DFT results

Within r2SCAN, ZrTaCSi (space group R3m) is found to have a volume of 15.0 Å³ per atom.